DFT results

[GGA-PBEsol] SrNiCu2 (R3m), (11-20) surface, 8.2 Å film: electron work function = 3.50 eV
[r2SCAN+rVV10] Mn2CdBr6 (C2/m, monoclinic): net magnetization = 1.11 Bohr magnetons per atom
[SCAN] AlB2P2As (I-4m2, tetragonal), (100)-oriented surface, d_slab = 3.4 Å: calculated energy band gap = 1.39 eV
[PET-OMAD-S (machine-learned potential)] Zn4Zr5Mg (P4/mmm, tetragonal): ΔE_f = -0.22 eV/atom